DFT results

Formula; Space group; Method; Result
WNiB; Pnma; r2SCAN meta-GGA; "plasma frequency 3.20 eV; vF,rms 2.66 ×10⁵ m/s; ρλ 14.0 ×10⁻¹⁶ Ω m²; lowest free-carrier plasma energy 3.08 eV; maximum plasma frequency 3.27 eV; ρλ product along the best axis 13.2 ×10⁻¹⁶ Ω m²"
Ag2NiRhF8; P2/m; r2SCAN+U; "plasma frequency 0.64 eV; vF,rms 1.17 ×10⁵ m/s; ρλ 158 ×10⁻¹⁶ Ω m²; lowest free-carrier plasma energy 0.30 eV; maximum plasma frequency 0.85 eV; ρλ product along the best axis 92.4 ×10⁻¹⁶ Ω m²"
Pt8Ge2B; C2/m; r2SCAN meta-GGA; "plasma frequency 3.47 eV; vF,rms 4.47 ×10⁵ m/s; ρλ 20.3 ×10⁻¹⁶ Ω m²; lowest free-carrier plasma energy 3.08 eV; maximum plasma frequency 3.84 eV; ρλ product along the best axis 17.6 ×10⁻¹⁶ Ω m²"
SnIrO4; Cmmm; r2SCAN meta-GGA; "plasma frequency 0.98 eV; vF,rms 1.88 ×10⁵ m/s; ρλ 103 ×10⁻¹⁶ Ω m²; lowest free-carrier plasma energy 0.61 eV; maximum plasma frequency 1.47 eV; ρλ product along the best axis 50.7 ×10⁻¹⁶ Ω m²"
Mg4Zn3; R-3; r2SCAN meta-GGA; "plasma frequency 7.00 eV; vF,rms 10.8 ×10⁵ m/s; ρλ 11.3 ×10⁻¹⁶ Ω m²; lowest free-carrier plasma energy 6.94 eV; maximum plasma frequency 7.13 eV; ρλ product along the best axis 10.9 ×10⁻¹⁶ Ω m²"
MgIrSi2; Cmcm; r2SCAN meta-GGA; "plasma frequency 4.60 eV; vF,rms 6.94 ×10⁵ m/s; ρλ 17.3 ×10⁻¹⁶ Ω m²; lowest free-carrier plasma energy 3.87 eV; maximum plasma frequency 5.28 eV; ρλ product along the best axis 14.1 ×10⁻¹⁶ Ω m²"
YSc2AuO; P4/mmm; r2SCAN meta-GGA; "plasma frequency 2.65 eV; vF,rms 2.51 ×10⁵ m/s; ρλ 19.5 ×10⁻¹⁶ Ω m²; lowest free-carrier plasma energy 2.59 eV; maximum plasma frequency 2.77 eV; ρλ product along the best axis 18.8 ×10⁻¹⁶ Ω m²"
Cu5GaSe6; Fmm2; r2SCAN meta-GGA; "plasma frequency 2.75 eV; vF,rms 2.92 ×10⁵ m/s; ρλ 21.2 ×10⁻¹⁶ Ω m²; lowest free-carrier plasma energy 2.42 eV; maximum plasma frequency 3.06 eV; ρλ product along the best axis 18.3 ×10⁻¹⁶ Ω m²"
Ba2La3Se6; C2/m; r2SCAN+rVV10; "plasma frequency 2.22 eV; vF,rms 4.51 ×10⁵ m/s; ρλ 45.8 ×10⁻¹⁶ Ω m²; lowest free-carrier plasma energy 2.09 eV; maximum plasma frequency 2.40 eV; ρλ product along the best axis 40.1 ×10⁻¹⁶ Ω m²"
Sr3Zn4Sn4; Immm; r2SCAN meta-GGA; "plasma frequency 2.99 eV; vF,rms 6.11 ×10⁵ m/s; ρλ 35.5 ×10⁻¹⁶ Ω m²; lowest free-carrier plasma energy 1.14 eV; maximum plasma frequency 3.63 eV; ρλ product along the best axis 24.3 ×10⁻¹⁶ Ω m²"
LaAu8Bi3; R3m; r2SCAN meta-GGA; "plasma frequency 2.37 eV; vF,rms 4.54 ×10⁵ m/s; ρλ 43.3 ×10⁻¹⁶ Ω m²; lowest free-carrier plasma energy 2.36 eV; maximum plasma frequency 2.38 eV; ρλ product along the best axis 42.8 ×10⁻¹⁶ Ω m²"
Zr4ZnC2S; P-6m2; r2SCAN meta-GGA; "plasma frequency 3.29 eV; vF,rms 3.57 ×10⁵ m/s; ρλ 18.5 ×10⁻¹⁶ Ω m²; lowest free-carrier plasma energy 1.75 eV; maximum plasma frequency 3.84 eV; ρλ product along the best axis 14.3 ×10⁻¹⁶ Ω m²"
RhIrZnIn; F-43m; r2SCAN meta-GGA; "plasma frequency 6.07 eV; vF,rms 8.74 ×10⁵ m/s; ρλ 12.2 ×10⁻¹⁶ Ω m²"
Sc3CuN; Imma; r2SCAN meta-GGA; "plasma frequency 2.47 eV; vF,rms 2.30 ×10⁵ m/s; ρλ 21.4 ×10⁻¹⁶ Ω m²; lowest free-carrier plasma energy 2.26 eV; maximum plasma frequency 2.71 eV; ρλ product along the best axis 15.5 ×10⁻¹⁶ Ω m²"
Y3Cu4Al2; C2/m; r2SCAN meta-GGA; "plasma frequency 3.76 eV; vF,rms 4.02 ×10⁵ m/s; ρλ 15.4 ×10⁻¹⁶ Ω m²; lowest free-carrier plasma energy 2.94 eV; maximum plasma frequency 4.55 eV; ρλ product along the best axis 11.3 ×10⁻¹⁶ Ω m²"
TaNi2Ir; P4/mmm; r2SCAN meta-GGA; "plasma frequency 2.78 eV; vF,rms 4.44 ×10⁵ m/s; ρλ 32.6 ×10⁻¹⁶ Ω m²; lowest free-carrier plasma energy 2.75 eV; maximum plasma frequency 2.79 eV; ρλ product along the best axis 31.7 ×10⁻¹⁶ Ω m²"
Sc5IrZn4; P4/mmm; r2SCAN meta-GGA; "plasma frequency 4.28 eV; vF,rms 4.24 ×10⁵ m/s; ρλ 12.3 ×10⁻¹⁶ Ω m²; lowest free-carrier plasma energy 3.99 eV; maximum plasma frequency 4.41 eV; ρλ product along the best axis 11.6 ×10⁻¹⁶ Ω m²"
HfPd5Au6; Immm; r2SCAN meta-GGA; "plasma frequency 4.30 eV; vF,rms 5.44 ×10⁵ m/s; ρλ 15.6 ×10⁻¹⁶ Ω m²; lowest free-carrier plasma energy 4.17 eV; maximum plasma frequency 4.51 eV; ρλ product along the best axis 14.2 ×10⁻¹⁶ Ω m²"
Zr2Pd2Ga3; C2/m; r2SCAN meta-GGA; "plasma frequency 3.33 eV; vF,rms 4.33 ×10⁵ m/s; ρλ 20.5 ×10⁻¹⁶ Ω m²; lowest free-carrier plasma energy 2.65 eV; maximum plasma frequency 3.95 eV; ρλ product along the best axis 15.0 ×10⁻¹⁶ Ω m²"
SrPtAuAl2; P4/nmm; r2SCAN meta-GGA; "plasma frequency 4.59 eV; vF,rms 5.71 ×10⁵ m/s; ρλ 14.1 ×10⁻¹⁶ Ω m²; lowest free-carrier plasma energy 3.37 eV; maximum plasma frequency 5.09 eV; ρλ product along the best axis 11.3 ×10⁻¹⁶ Ω m²"
Zr4Ti2Ga3C3; C2/c; r2SCAN meta-GGA; "plasma frequency 3.57 eV; vF,rms 4.27 ×10⁵ m/s; ρλ 17.9 ×10⁻¹⁶ Ω m²; lowest free-carrier plasma energy 1.77 eV; maximum plasma frequency 4.20 eV; ρλ product along the best axis 13.3 ×10⁻¹⁶ Ω m²"
Ba2Au7Bi; P-4m2; r2SCAN meta-GGA; "plasma frequency 3.82 eV; vF,rms 7.12 ×10⁵ m/s; ρλ 24.8 ×10⁻¹⁶ Ω m²; lowest free-carrier plasma energy 2.31 eV; maximum plasma frequency 4.39 eV; ρλ product along the best axis 19.1 ×10⁻¹⁶ Ω m²"
TbMn2Ge2; I4/mmm; r2SCAN meta-GGA; "plasma frequency 1.74 eV; vF,rms 1.96 ×10⁵ m/s; ρλ 36.8 ×10⁻¹⁶ Ω m²; lowest free-carrier plasma energy 1.59 eV; maximum plasma frequency 2.00 eV; ρλ product along the best axis 33.9 ×10⁻¹⁶ Ω m²"
Sc6Pd2Si; P-62m; r2SCAN meta-GGA; "plasma frequency 1.30 eV; vF,rms 1.85 ×10⁵ m/s; ρλ 56.0 ×10⁻¹⁶ Ω m²; lowest free-carrier plasma energy 1.21 eV; maximum plasma frequency 1.47 eV; ρλ product along the best axis 44.6 ×10⁻¹⁶ Ω m²"